DFT-HSE06 gives a vacancy of In beside a vacancy of Se in free-standing monolayer InSe (remark: not checked against measurements) an E_f^0 referenced to solid indium and solid selenium of 4.13 eV, a zero-charge formation energy in In-rich growth conditions of 2.84 eV and a zero-charge formation energy in Se-rich growth conditions of 2.84 eV. r2SCAN+rVV10 gives O on Se's site beside O on Se's site in the same plane in free-standing monolayer 2H-WSe2 (remark: not checked against measurements) a neutral defect formation energy referenced to O2 gas and solid Se of -3.46 eV. DFT-HSE06 gives niobium substituting for molybdenum in a free-standing 2H Janus MoSSe single layer (remark: not checked against measurements) a formation energy in the neutral charge state with bulk bcc Nb and bcc Mo as references of -0.44 eV. DFT-HSE06 predicts that Mo-for-W substitution in a freestanding 2H-phase WTe2 monolayer (remark: not checked against measurements) has a formation energy in the neutral charge state with bulk bcc Mo and bcc W as references of -0.62 eV. r2SCAN+rVV10 gives vacancy–substitutional complex V_Te–Re_Mo in a freestanding 2H-MoTe2 sheet (remark: a lower bound, as the guest's own compounds aren't counted; not checked against measurements) a defect formation energy in the neutral charge state, Mo-rich limit, hcp Re reference of 3.29 eV and a defect formation energy in the neutral charge state, Te-rich limit, hcp Re reference of 2.96 eV. DFT-HSE06 predicts that Ga-for-Se substitution in a freestanding 2H-phase MoSe2 monolayer (remark: a lower bound, as the guest's own compounds aren't counted; not checked against measurements) has an E_f(q = 0), Mo-rich, μ_Ga = μ(solid Ga) of 1.91 eV and an E_f(q = 0), Se-rich, μ_Ga = μ(solid Ga) of 3.06 eV. DFT-HSE06 gives W on Mo's site beside O on S's site in free-standing monolayer 2H-MoS2 (remark: a lower bound, as the guest's own compounds aren't counted; not checked against measurements) an E_form (neutral, Mo-rich, W ref. bcc W, O ref. O2 gas) of -2.39 eV and an E_form (neutral, S-rich, W ref. bcc W, O ref. O2 gas) of -3.85 eV. rev-vdW-DF2 predicts that Nb on W's site beside N on S's site in free-standing monolayer 2H-WS2 (remark: a lower bound, as the guest's own compounds aren't counted; not checked against measurements) has an E_form (neutral, W-rich, Nb ref. bcc Nb, N ref. N2 gas) of -0.46 eV and an E_form (neutral, S-rich, Nb ref. bcc Nb, N ref. N2 gas) of -1.71 eV.